With r2SCAN, we obtain for the Pd-In-Sn compound Pd8In2Sn (C2/m, monoclinic) an ε_2 at 0.5 eV excluding the intraband (Drude) term of 56, an ε_2 at 0.75 eV excluding the intraband (Drude) term of 23, an ε_2 at 1 eV excluding the intraband (Drude) term of 17, an ε_2 at 1.25 eV excluding the intraband (Drude) term of 18, an ε_2 at 1.5 eV excluding the intraband (Drude) term of 17 and an ε_2 at 2 eV excluding the intraband (Drude) term of 14.
Calculations on the potassium sodium arsenide KNaAs3 (Fmmm, orthorhombic) with r2SCAN+rVV10 yield an n-type DOS effective mass of 0.46 m₀, an electron effective density of states (Nc) at 300 K of 7.9e+18 cm^-3, a splitting between the lowest and second-lowest conduction bands of 0.05 eV, a hole effective mass m_p* of 0.54 m₀, a hole density-of-states effective mass of 0.60 m₀ and an effective density of states at the valence band edge at 300 K of 1.2e+19 cm^-3.